First-principles data

crystal; system; functional; remark; binding energy Eb of the oxygen 1s level with respect to the vacuum level of the surface without adsorbates (calibrated to one measured line) [eV]; O 1s CLS relative to the substrate component [eV]; initial-state term of ΔEB(O 1s) relative to the substrate line [eV]; final-state relaxation term in BE(O 1s) − BE(substrate O 1s) [eV]
α-cristobalite SiO2(101) with 4.9 Q³ silanols/nm²; "surface O atom (bonded to Si, and to Zr of the adsorbate; 0.4 Å below the adsorbate-free surface's top heavy atom) beside the adsorbed product of the step O-Zr(NMe2)3* + H2O → O-Zr(NMe2)2(OH)* + HNMe2 (earlier: Zr(NMe2)4 binds at O-H and loses NMe2 as HNMe2), surface coverage 0.61 nm⁻²"; r2SCAN ΔSCF on r2SCAN+rVV10 geometries; "its lab check passed, but had no case like this; the product may have lower forms"; 536.82; -1.15; -0.41; -0.74